First-principles data

1. MgSiPBi (I2<sub>1</sub>2<sub>1</sub>2<sub>1</sub>): PBEsol mean atomic volume 25.7 Å3/atom